Simulation summary

YSbSe3 in P21/m, monoclinic, T = 600 K by r2SCAN+rVV10 -> cubic anharmonic force as a percentage of the harmonic force at classical thermal displacements 27, percentage contribution of four-phonon processes to the scattering of heat-carrying phonons 10, percentage of lattice thermal conductivity from wave-like tunnelling 10